DFT results

PBEsol gives trigonal MgBe7S5Se3 (space group P3m1) a lowest q = 0 optical phonon frequency ν_opt (minus sign if imaginary) of 40.35 1/cm, an average high-frequency dielectric constant of 5.538, a directionally averaged long-wavelength refractive index of 2.353 and a birefringence Δn (n_e − n_o) of 0.008.

PBEsol gives AgIn3As2S2 (space group P-4m2) (at 1.5 GPa) a lowest q = 0 optical phonon frequency ν_opt (minus sign if imaginary) of 32.13 1/cm.

r²SCAN gives trigonal AgLiZnTe2 (space group P3m1) (with the lattice vectors of NaLiZnTe2) a lowest q = 0 optical phonon frequency ν_opt (minus sign if imaginary) of 36.01 1/cm.

r²SCAN predicts that monoclinic BeCdZn2Te4 (space group Cm) has a lowest q = 0 optical phonon frequency ν_opt (minus sign if imaginary) of 38.78 1/cm, an average high-frequency dielectric constant of 7.558 and a directionally averaged long-wavelength refractive index of 2.749.

LDA predicts that chalcopyrite ZnGeSb2 (space group I-42d) (+1.5% biaxial strain in the (001) plane) has a lowest q = 0 optical phonon frequency ν_opt (minus sign if imaginary) of 52.54 1/cm.

CHGNet 0.3.0+D3(BJ) (machine-learned potential) gives trigonal W4S5Se3 (space group P3m1) a lowest q = 0 optical phonon frequency ν_opt (minus sign if imaginary) of 11.55 1/cm.

r²SCAN predicts that triclinic ZnGaAlSe3Te (space group P1) has a lowest q = 0 optical phonon frequency ν_opt (minus sign if imaginary) of 74.39 1/cm, an average high-frequency dielectric constant of 6.641 and a directionally averaged long-wavelength refractive index of 2.577.

PBEsol gives trigonal Li2TiN2 (space group P-3m1) (-1.2% uniaxial deformation along [1-100]) a lowest q = 0 optical phonon frequency ν_opt (minus sign if imaginary) of 137.2 1/cm, an average high-frequency dielectric constant of 10.30 and a directionally averaged long-wavelength refractive index of 3.209.

LDA gives hexagonal LaZnSi (space group P-6m2) (+2% equibiaxial strain in (0001)) a lowest q = 0 optical phonon frequency ν_opt (minus sign if imaginary) of 105.9 1/cm.

GAM predicts that Cu2ZnSnSe4 (space group I-42m) has a lowest q = 0 optical phonon frequency ν_opt (minus sign if imaginary) of 52.44 1/cm.

PBEsol gives YZrPd2 (space group Amm2) a lowest q = 0 optical phonon frequency ν_opt (minus sign if imaginary) of 94.53 1/cm.

rVV10 gives 1T-VSe2 (space group P-3m1) (+1.5% shear strain between [1-100] and [11-20]) a lowest q = 0 optical phonon frequency ν_opt (minus sign if imaginary) of 134.7 1/cm.

rVV10 predicts that WTiMo2Te8 (space group Pmm2) (at 1 GPa) has a lowest q = 0 optical phonon frequency ν_opt (minus sign if imaginary) of 25.20 1/cm.

PBEsol gives rhombohedral RaCaSe2 (space group R-3m) a lowest q = 0 optical phonon frequency ν_opt (minus sign if imaginary) of 80.61 1/cm, an average high-frequency dielectric constant of 5.763, a directionally averaged long-wavelength refractive index of 2.401 and a birefringence Δn (n_e − n_o) of 0.044.

PET-OMat-S (machine-learned potential) predicts that tetragonal YNi2Al (space group P4/mmm) has a lowest q = 0 optical phonon frequency ν_opt (minus sign if imaginary) of 120.8 1/cm.

PBEsol gives tetragonal HfTi2Zn3 (space group P4/mmm) a lowest q = 0 optical phonon frequency ν_opt (minus sign if imaginary) of 100.2 1/cm.

PET-MAD-S 1.6 (machine-learned potential) gives monoclinic Ag5Sn (space group C2) (-2% equibiaxial strain in (100)) a lowest q = 0 optical phonon frequency ν_opt (minus sign if imaginary) of 63.42 1/cm.

PBEsol gives monoclinic Zr2Te3SeCl4 (space group Cm) ([100], [010] shear strain component = +3%) (remark: doubtful: it relaxed to a cell whose proportions differ from the given one's by over 8%) a lowest q = 0 optical phonon frequency ν_opt (minus sign if imaginary) of 57.19 1/cm.

r²SCAN+rVV10 gives trigonal Sn3S3Se2Te (space group P3m1) a lowest q = 0 optical phonon frequency ν_opt (minus sign if imaginary) of 17.26 1/cm.

PET-OMAD-S (machine-learned potential) gives rhombohedral NaZr2BiTe2 (space group R-3m) a lowest q = 0 optical phonon frequency ν_opt (minus sign if imaginary) of 71.38 1/cm.

HSEsol gives trigonal SiC (space group P3m1) (-1.5% equibiaxial strain in (11-20)) a lowest q = 0 optical phonon frequency ν_opt (minus sign if imaginary) of 169.7 1/cm.

PBEsol predicts that hexagonal BaMg3 (space group P63/mmc) has a lowest q = 0 optical phonon frequency ν_opt (minus sign if imaginary) of 15.23 1/cm.

HSE06 gives Ta3WCo2 (space group Fmm2) (+1.5% biaxial strain in the (001) plane) a lowest q = 0 optical phonon frequency ν_opt (minus sign if imaginary) of 81.96 1/cm.

rVV10 predicts that LaHCl2 (space group P63/mmc) has a lowest q = 0 optical phonon frequency ν_opt (minus sign if imaginary) of 25.75 1/cm.

vdW-DF2 predicts that monoclinic IrAg2Cu3 (space group P2/m) has a lowest q = 0 optical phonon frequency ν_opt (minus sign if imaginary) of 47.90 1/cm.

MACE-MPA-0+D3(BJ) (machine-learned potential) gives orthorhombic Cs3Au2I (space group Immm) a lowest q = 0 optical phonon frequency ν_opt (minus sign if imaginary) of 22.12 1/cm.

r²SCAN gives MgSnSbBi (space group R3m) a lowest q = 0 optical phonon frequency ν_opt (minus sign if imaginary) of 28.39 1/cm.

r²SCAN predicts that tetragonal ZrO2 has a lowest q = 0 optical phonon frequency ν_opt (minus sign if imaginary) of 102.2 1/cm, a κ_l,avg (300 K) of 5.652 W/(m·K), a lattice thermal conductivity perpendicular to the c axis at room temperature of 6.291 W/(m·K), a κ_L along the c axis at room temperature of 4.372 W/(m·K) and an orientation-averaged phonon thermal conductivity at room temperature for isotopically pure material of 5.672 W/(m·K). In the lab, it shows a thermal conductivity of 2.5 W/(m K) (tetragonal, ceramic, 293 K, Y2O3-stabilised (Y-TZP)).

PET-OMat-S (machine-learned potential) predicts that rock salt BaTe (space group Fm-3m) (+3% (110) biaxial strain, out-of-plane dimension fixed) has a lowest q = 0 optical phonon frequency ν_opt (minus sign if imaginary) of 67.48 1/cm.

MACE-MPA-0 (machine-learned potential) gives monoclinic LaHf2Hg3In6 (space group C2/m) a lowest q = 0 optical phonon frequency ν_opt (minus sign if imaginary) of 36.84 1/cm.

MACE-MPA-0 (machine-learned potential) predicts that trigonal GaSnSb (space group P-3m1) (+3% uniaxial deformation along [1-100]) has a lowest q = 0 optical phonon frequency ν_opt (minus sign if imaginary) of 17.39 1/cm.

PBEsol predicts that trigonal HfTiVN3 (space group P3m1) (+0.8% equibiaxial strain in (0001)) has a lowest q = 0 optical phonon frequency ν_opt (minus sign if imaginary) of 139.3 1/cm.